* Mg-Pt-Au-Zn compound MgPtAuZn (I-4m2, #119): DFT-r2SCAN resistivity times mean free path along worst axis 10.6 ×10⁻¹⁶ Ω m²
* Rb4Ag2BiSb (rubidium silver bismuth antimonide) (Amm2, #38): r2SCAN+rVV10 electrons per atom (filled shells, Rb 4p) 6.0, band centre from the valence band top (filled shells, Rb 4p) -11.96 eV, electrons per atom (filled shells, Ag 4d) 9.9, band centre from the valence band top (filled shells, Ag 4d) -3.82 eV, electrons per atom (filled shells, Bi 6s) 1.8, band centre from the valence band top (filled shells, Bi 6s) -9.64 eV
* Sc-Zn-Sn compound Sc2ZnSn2 (P4/mbm, #127): DFT-r2SCAN reflectance (450 nm) 49 %, reflectance (550 nm) 55 %, reflectance (633 nm) 54 %, reflectance (650 nm) 53 %
* BiAlO3 (bismuth aluminum oxide) (C2/c, #15): DFT-r2SCAN nearest neighbours (Al–O) 1.89 Å, nearest neighbours (Bi–O) 2.27 Å